Computed values

freestanding (001)-oriented ZrO2 thin film 8 cation layers thick, cut from the ferroelectric orthorhombic Pca2_1 phase, [001] polar axis, two-sided H2O adsorption, 2 per side per 27 Å² cell, sides defined by the as-cut polarization; r2SCAN+rVV10 (remark: not checked against measurements; the film left that phase as it relaxed, and what it became depends on the search); avg. O bond length (O CN = 3, positive polar face): 2.10 Å; average net atomic charge (Bader) of oxygen with 3 cation neighbors at the polarization's positive face: -1.31 e; ⟨d(M–OH)⟩ for μ_2-OH on the P+ face: 2.21 Å; mean Bader charge of μ_2-OH on the face at the positive end of the polarization: -0.70 e
a free-standing (111) film of 5 cation layers cut from monoclinic (P21/c) HfO2, with 3 H2O taken up on each face per 49 Å² cell; r2SCAN+rVV10 (remark: not checked against measurements); mean bond distance from surface O to its 3 nearest-neighbor cations: 2.11 Å; average q_Bader of surface O bound to 3 cations: -1.31 e; mean bond distance from surface O to its 4 nearest-neighbor cations: 2.17 Å; average q_Bader of surface O bound to 4 cations: -1.35 e; mean surface M–(μ_1-OH) distance: 2.09 Å; average Bader charge of surface OH bonded to 1 cation: -0.68 e